compound; case; theory; remark; lg θeq for molecular adsorption at 250 °C, with no reactions considered
bare W(110) slab; "tetraisopropoxohafnium adsorbed on a full inhibitor layer of (dimethylamino)trimethylsilane (bound by SiMe3(NMe2) → SiC5H14N* + ½ H2; 2.0 per nm²), less one molecule per cell,, surface cell area 1.48 nm², p = 10 Pa"; transition-state theory on optB88-vdW//r2SCAN+rVV10; "not checked against measurements; with estimated vibrations"; -2.7